formula & case & functional & remark & potential energy change ΔE_pot from the resting slab and far-off projectile [eV] \\
\hline
bare W(100) & one impact of a neutral 8 eV He atom, incident along the normal, on a line that passes 0.70 Å from W at the top and 1.57 Å from W 1.5 Å below the top, slab at 0 K, at the moment of the greatest force on the projectile & PBEsol on r²SCAN geometries & not checked against measurements; one trajectory, not a mean & 5.68 \\
uncovered (-111) face of HfO2 in the monoclinic phase & one impact of a neutral 50 eV Ar atom, incident along the normal, on a line that passes 0.80 Å from O 1.2 Å below the top and 1.59 Å from Hf 1.2 Å below the top, slab at 0 K, at the moment of the greatest force on the projectile & PBEsol on r²SCAN geometries & not checked against measurements; one trajectory, not a mean & 20.22 \\
hydrogen-terminated silicon (100) in the 2×1 reconstruction (one H at each end of every dimer) & one impact of a neutral 25 eV He atom, incident along the normal, on a line that passes 1.92 Å from Si 1.2 Å below the top and 0.14 Å from Si 2.5 Å below the top, slab at 0 K, at the moment of the greatest force on the projectile & RPBE on r²SCAN geometries & not checked against measurements; the pseudopotentials make the closest collision's repulsion too low; one trajectory, not a mean & 22.41 \\
bare Ru(0001) & one impact of a neutral 35 eV Ar atom, incident along the normal, aimed at a point 0.1 Å from the middle of the widest gap between the top atoms, on a line that passes 1.46 Å from Ru at the top and 1.58 Å from Ru at the top, slab at 0 K, at the moment of the greatest force on the projectile & PBEsol on r²SCAN geometries & not checked against measurements; one trajectory, not a mean & 17.35 \\
monolayer of MoS2 & one impact of a neutral 25 eV H atom, incident along the normal, aimed at a point 0.1 Å from the highest Mo atom, on a line that passes 1.77 Å from S at the top and 1.80 Å from S at the top, slab at 0 K, at the moment of the greatest force on the projectile & PBEsol on r²SCAN geometries & not checked against measurements; one trajectory, not a mean & 24.42 \\
bare Pt(111) surface & one impact of a neutral 6.8 eV Xe atom, snapshot at maximum force on the projectile, 45° off normal, 0 K slab, initial line of flight 1.31 and 1.61 Å from two outermost-layer Pt atoms & PBEsol on r²SCAN geometries & not checked against measurements; one trajectory, not a mean & 1.99 \\
restructured amorphous Si3N4 with fluorine and NH & one impact of a neutral 25 eV Ar atom, incident along the normal, aimed at a point 0.1 Å from the middle of the widest gap between the top atoms, on a line that passes 0.24 Å from H 1.7 Å below the top and 0.37 Å from N 2.5 Å below the top, slab at 0 K, at the moment of the greatest force on the projectile & PBEsol on r²SCAN geometries & not checked against measurements; one trajectory, not a mean; a learned potential made the glass & 7.65 \\
bare Cu(111) & one impact of a neutral 5 eV O atom, incident along the normal, aimed at a point 0.1 Å from the highest Cu atom, on a line that passes 0.10 Å from Cu at the top and 1.36 Å from Cu 2.1 Å below the top, slab at 0 K, at the moment of the greatest force on the projectile & PBEsol on r²SCAN geometries & not checked against measurements; one trajectory, not a mean & 3.04 \\
amorphous SiO2 with free OH at a surface density of 1.4 groups/nm² & one impact of a neutral 25 eV Ar atom, incident along the normal, aimed at a point 0.1 Å from the middle of the widest gap between the top atoms, on a line that passes 0.78 Å from O 3.4 Å below the top and 1.48 Å from Si 3.7 Å below the top, slab at 0 K, at the moment of the greatest force on the projectile & r²SCAN+rVV10 on r²SCAN geometries & not checked against measurements; one trajectory, not a mean; a learned potential made the glass & 7.96 \\
(0001) face of graphite & one impact of a neutral 5 eV Ar atom, snapshot at maximum force on the projectile, 60° off normal, 0 K slab, initial line of flight 1.38 and 1.31 Å from two outermost-layer C atoms & r2SCAN meta-GGA & not checked against measurements; one trajectory, not a mean & 0.94 \\
clean Si0.5Ge0.5(100) p(2x2) slab with tilted dimers & one impact of a neutral 25 eV Ar atom, incident along the normal, aimed at a point 0.1 Å from the highest atom, which is Ge, on a line that passes 0.09 Å from Ge at the top and 1.84 Å from Ge 1.7 Å below the top, slab at 0 K, at the moment of the greatest force on the projectile & RPBE on r²SCAN geometries & not checked against measurements; one trajectory, not a mean & 16.24 \\
bare Mo(110) surface & one impact of a neutral 15 eV Ar atom, incident along the normal, on a line that passes 0.87 Å from Mo at the top and 0.84 Å from Mo 2.1 Å below the top, slab at 0 K, at the moment of the greatest force on the projectile & PBEsol on r²SCAN geometries & not checked against measurements; one trajectory, not a mean & 8.89 \\
adsorbate-free MgO(100) & one impact of a neutral 35 eV Ar atom, incident along the normal, on a line that passes 1.09 Å from O at the top and 1.11 Å from Mg at the top, slab at 0 K, at the moment of the greatest force on the projectile & r²SCAN+rVV10 on r²SCAN geometries & not checked against measurements; one trajectory, not a mean & 14.34 \\